DFT-r2SCAN run on Cr6C5 [C2/m] finished: shear modulus of elasticity = 123 GPa, Young modulus = 305 GPa
DFT-r2SCAN run on Re3Mo4W4Si22 [C2/m] finished: bulk elastic modulus = 231 GPa
DFT-HSE06 run on V3P2O8 [R-3m] finished: calculated smallest direct band-gap energy E_g,dir = 3.81 eV, density = 4.27 g cm⁻³, decomposition energy ΔE_d (compound minus competing phases) = 61 meV per atom
DFT-HSE06 run on Al2Sc2La2SrSiO12 [I4_1/acd] finished: calculated smallest direct band-gap energy E_g,dir = 5.38 eV, calculated fundamental gap including spin–orbit effects = 5.36 eV, density = 4.77 g cm⁻³, decomposition energy ΔE_d (compound minus competing phases) = 24 meV per atom
r2SCAN+rVV10 run on Zn5Pt7Zr4 [P-43m] finished: density = 13.06 g cm⁻³, decomposition energy ΔE_d (compound minus competing phases) = 101 meV per atom, E_coh per atom = 5.51 eV atom⁻¹, electronic density of states at the Fermi level N(E_F) = 0.47 per eV per atom
DFT-r2SCAN run on Al2Fe2Mn (311) [Cmmm] finished: E_surf = 1.86 J m⁻²
DFT-r2SCAN run on Co2Ge [Pnma] finished: density = 9.30 g cm⁻³, decomposition energy ΔE_d (compound minus competing phases) = 81 meV per atom, E_coh per atom = 4.43 eV atom⁻¹, electronic density of states at the Fermi level N(E_F) = 0.58 per eV per atom [experiment: Co2Ge (hexagonal, P63/mmc): density 8.91 g/cm³]
HSE06 with spin-orbit coupling run on PbSiC2 [P3m1] finished: calculated energy band gap = 1.46 eV
DFT-r2SCAN run on NiCoSi [Pnma], neutral V_{Co} defect finished: total magnetic moment change ΔM upon vacancy formation = -1.01 μ_B
DFT-r2SCAN run on Si3N4 [C2/m] finished: calculated energy band gap = 4.11 eV [experiment: Si3N4 (amorphous): band gap 5.0 eV (stoichiometric)]
a learned potential, on slabs that it relaxed and DFT didn't run on Bi2RuHf2Na [P4/mmm] finished: weighted surface energy ⟨γ⟩ from the Wulff construction (slabs optimised with an ML potential, not with DFT) = 0.59 J m⁻², surface area share of the dominant form in the equilibrium morphology (slabs relaxed by ML potential, not DFT) = 61 %, flatness of the equilibrium crystal shape from slabs relaxed with a machine-learning potential rather than DFT = 1.47, equilibrium crystal shape (ECS) elongation from MLFF-relaxed slabs without DFT relaxation = 1, Wulff particle sphericity Ψ (surface slabs relaxed by a machine-learning force field, not DFT) = 0.87
r2SCAN+rVV10 run on NaLi3Mg4Sb4 [P-43m] finished: bulk elastic modulus = 40 GPa
DFT-r2SCAN run on Al2Ag6Ni [I4/mmm] finished: V/N = 15.8 Å^3/atom
DFT-r2SCAN run on TiTh4N5 (110) [Immm] finished: E_surf = 1.34 J m⁻²
DFT-r2SCAN run on Mg4NbRh4Ga [Amm2] finished: calculated energy band gap = 0.00 eV
DFT-r2SCAN run on FeAgO2 [Pna2_1] finished: bulk elastic modulus = 100 GPa
r2SCAN+U run on Ti4Mn3LaO12 [Im-3] (remark: the magnetic order is undecided) finished: magnetic moment per atom = 0.80 μ_B/atom
r2SCAN+U run on W2Ag2O7 [Fd-3m] finished: density = 8.40 g cm⁻³, decomposition energy ΔE_d (compound minus competing phases) = 151 meV per atom, electronic density of states at the Fermi level N(E_F) = 0.08 per eV per atom
r2SCAN+rVV10 run on Ca10As6O26 [P1] finished: magnetic moment per atom = 0.00 μ_B/atom
r2SCAN+rVV10 run on Be3HgTe4 [Pmn2_1] finished: V/N = 25.0 Å^3/atom
r2SCAN+U+rVV10 run on CuSe2O7 [C2/c], (100) surface finished: E_surf = 0.27 J m⁻²
r2SCAN+rVV10 run on InTa8Te [I4mm] finished: shear modulus of elasticity = 48 GPa, Young modulus = 129 GPa
DFT-r2SCAN run on Pt8Cu4Pb [I4/mmm], (101) surface finished: E_surf = 1.19 J m⁻²
r2SCAN+rVV10 run on TlLiBr4 [P2_1/c] finished: shear modulus of elasticity = 8 GPa, Young modulus = 20 GPa
PBE0 run on Lu2Ca2LiNaSi2O8F4 [Fdd2] finished: V/N = 12.5 Å^3/atom
DFT-r2SCAN run on Ta2Si2N5 [P6_3/mmc] (remark: the magnetic order is undecided) finished: largest site-resolved magnetic moment = 0.10 μ_B, volume magnetization μ_0M = 0.08 T, absolute spin polarisation at the Fermi level = 72 %
r2SCAN+U run on NiZnBa2O5 [Amm2], neutral V_{O} defect finished: total magnetic moment change ΔM upon vacancy formation = 0.00 μ_B
r2SCANh run on PtSb32O47 [P1] finished: V/N = 17.3 Å^3/atom
DFT-r2SCAN run on Au6NiMg9 [Pm-3m] finished: density = 8.72 g cm⁻³, decomposition energy ΔE_d (compound minus competing phases) = 48 meV per atom, E_coh per atom = 3.01 eV atom⁻¹, electronic density of states at the Fermi level N(E_F) = 0.33 per eV per atom
DFT-HSE06 run on InLaN2 [Pbca] finished: calculated smallest direct band-gap energy E_g,dir = 2.24 eV, calculated fundamental gap including spin–orbit effects = 2.24 eV, density = 7.11 g cm⁻³, decomposition energy ΔE_d (compound minus competing phases) = 158 meV per atom
DFT-r2SCAN run on TaNiGa [F-43m] finished: magnetic moment per atom = 0.00 μ_B/atom
DFT-r2SCAN run on Ru5ZnAl7 [Cmmm] finished: bulk elastic modulus = 186 GPa